compound & system & functional & remark & result \\
\hline
Lu-doped wurtzite Al0.67Sc0.33N with Lu on 16.7% of cation sites & zero stress, single Al24Sc16Lu8N48 SQS, monodomain state & DFT (PBEsol) & not checked against measurements & piezoelectric tensor component e33 3.48 C/m2; piezoelectric tensor component e31 -0.89 C/m2; piezoelectric tensor component e15 -0.17 C/m2; effective thin-film piezoelectric coefficient e31,f -4.38 C/m2 \\
polar orthorhombic (Pca21) Hf0.5Zr0.5O2 with Ti on 12.5% of the cation sites & stress-free, one quasi-random Hf14Zr14Ti4O64 cell, single domain, axis 1 the long one and 3 along the polarization as counted from fluorite & HSE06 hybrid DFT & not checked against measurements; functionals disagree widely & piezoelectric tensor component e33 -3.11 C/m2 \\
Pca2₁ Hf0.5Zr0.5O2 with 3.12% Be on cation sites, compensated by vacancies on 1.56% of O sites & (001) layer strained biaxially by +2%, random alloy modelled by a single Zr16Hf15BeO63 SQS, no domain walls, long axis as 1 and polarization direction as 3, fluorite taken as the nonpolar reference & DFT-LDA & not checked against measurements & piezoelectric tensor component e33 -1.95 C/m2; piezoelectric tensor component e31 -1.92 C/m2; piezoelectric tensor component e32 -1.59 C/m2; piezoelectric tensor component e15 -0.35 C/m2; piezoelectric tensor component e24 0.59 C/m2 \\
wurtzite GaN with 12.5% Zn and 12.5% Si on the cation sublattice & zero stress, single Ga36Zn6Si6N48 SQS, monodomain state & DFT-LDA & not checked against measurements & piezoelectric tensor component e33 0.78 C/m2; piezoelectric tensor component e31 -0.47 C/m2; piezoelectric tensor component e15 -0.32 C/m2; effective thin-film piezoelectric coefficient e31,f -0.67 C/m2 \\
Sc-doped wurtzite AlN with Sc on 27.1% of cation sites & zero stress, single Al35Sc13N48 SQS, monodomain state & DFT (PBEsol) & - & piezoelectric tensor component e33 2.37 C/m2; piezoelectric tensor component e31 -0.74 C/m2; piezoelectric tensor component e15 -0.27 C/m2; effective thin-film piezoelectric coefficient e31,f -2.15 C/m2 \\
anion-doped polar o-HfO2 with 6.25% of the anion sites occupied by N and 3.12% of the O sites vacant as charge compensation & zero stress, Hf32O58N4 supercell, single domain, axis 1 ∥ long axis, axis 3 ∥ P (fluorite reference) & r2SCAN meta-GGA & not checked against measurements & piezoelectric tensor component e33 -0.39 C/m2; piezoelectric tensor component e31 -0.83 C/m2; piezoelectric tensor component e32 -0.95 C/m2; piezoelectric tensor component e15 -0.12 C/m2; piezoelectric tensor component e24 0.89 C/m2 \\
wurtzite AlN doped with 25% La on the cation sites, with the dopants aligned in continuous columns along the c axis & variable-cell relaxation to zero stress, Al36La12N48 supercell, single-domain state & HSE06 hybrid DFT & not checked against measurements & piezoelectric tensor component e33 0.83 C/m2; piezoelectric tensor component e31 -0.41 C/m2; piezoelectric tensor component e15 -0.51 C/m2; effective thin-film piezoelectric coefficient e31,f -0.62 C/m2 \\
Pca2₁ HfO2 with 3.12% Cd on cation sites, compensated by vacancies on 1.56% of O sites & 0 GPa, Hf31CdO63 quasirandom supercell, single configuration, single domain, 1-axis on the long axis, 3-axis on the polarization vector as defined from cubic fluorite & DFT-LDA & not checked against measurements & piezoelectric tensor component e33 -1.33 C/m2; piezoelectric tensor component e31 -1.10 C/m2; piezoelectric tensor component e32 -1.34 C/m2; piezoelectric tensor component e15 -0.11 C/m2; piezoelectric tensor component e24 0.66 C/m2 \\
Pca2₁ ZrO2 with 3.12% Sr on cation sites, compensated by vacancies on 1.56% of O sites & (001) layer strained biaxially by +3%, random alloy modelled by a single Zr31SrO63 SQS, no domain walls, long axis as 1 and polarization direction as 3, fluorite taken as the nonpolar reference & r²SCAN+rVV10 & not checked against measurements & piezoelectric tensor component e33 -2.52 C/m2; piezoelectric tensor component e31 -3.90 C/m2; piezoelectric tensor component e32 -2.69 C/m2; piezoelectric tensor component e15 -0.74 C/m2; piezoelectric tensor component e24 0.35 C/m2 \\
Pca2₁ ZrO2 with 6.25% Ba on cation sites, compensated by vacancies on 3.12% of O sites & (001) layer strained biaxially by -2%, random alloy modelled by a single Zr30Ba2O62 SQS, no domain walls, long axis as 1 and polarization direction as 3, fluorite taken as the nonpolar reference & r²SCAN+rVV10 & not checked against measurements; functionals disagree widely & piezoelectric tensor component e33 -1.09 C/m2 \\
wurtzite AlN with 8.33% Zn and 8.33% Hf on the cation sublattice & (0001) film, +1% epitaxial strain, one Al40Zn4Hf4N48 SQS supercell, single-domain state & r²SCAN+rVV10 & not checked against measurements & piezoelectric tensor component e33 1.98 C/m2; piezoelectric tensor component e31 -0.60 C/m2; piezoelectric tensor component e15 -0.24 C/m2; effective thin-film piezoelectric coefficient e31,f -1.37 C/m2 \\
wurtzite AlN with 4.17% Be and 4.17% Si on the cation sublattice & zero stress, single Al44Be2Si2N48 SQS, monodomain state & r2SCAN meta-GGA & not checked against measurements & piezoelectric tensor component e33 1.42 C/m2; piezoelectric tensor component e31 -0.54 C/m2; piezoelectric tensor component e15 -0.26 C/m2; effective thin-film piezoelectric coefficient e31,f -0.93 C/m2 \\
polar orthorhombic (Pca21) ZrO2 with Ca on 6.25% of the cation sites and compensating vacancies on 3.12% of the O sites & stress-free, one quasi-random Zr30Ca2O62 cell, single domain, axis 1 the long one and 3 along the polarization as counted from fluorite & r2SCAN meta-GGA & not checked against measurements; the polar phase is strongly distorted & piezoelectric tensor component e33 0.23 C/m2; piezoelectric tensor component e31 1.09 C/m2; piezoelectric tensor component e32 -1.22 C/m2; piezoelectric tensor component e15 0.16 C/m2; piezoelectric tensor component e24 0.89 C/m2 \\
wurtzite GaN with 8.33% Ca and 8.33% Ti on the cation sublattice & zero stress, single Ga40Ca4Ti4N48 SQS, monodomain state & r²SCAN+rVV10 & not checked against measurements & piezoelectric tensor component e33 1.14 C/m2; piezoelectric tensor component e31 -0.35 C/m2; piezoelectric tensor component e15 -0.30 C/m2; effective thin-film piezoelectric coefficient e31,f -0.75 C/m2 \\
wurtzite GaN with 8.33% Zn and 8.33% Sn on the cation sublattice & zero stress, single Ga40Zn4Sn4N48 SQS, monodomain state & r²SCAN+rVV10 & not checked against measurements & piezoelectric tensor component e33 0.92 C/m2; piezoelectric tensor component e31 -0.49 C/m2; piezoelectric tensor component e15 -0.33 C/m2; effective thin-film piezoelectric coefficient e31,f -0.73 C/m2 \\
wurtzite AlN with In on 16.7% of the cation sites & (0001) film at +1% biaxial strain, one quasi-random Al40In8N48 cell, single domain & r²SCAN+rVV10 & not checked against measurements & piezoelectric tensor component e33 1.55 C/m2; piezoelectric tensor component e31 -0.54 C/m2; piezoelectric tensor component e15 -0.29 C/m2; effective thin-film piezoelectric coefficient e31,f -1.02 C/m2 \\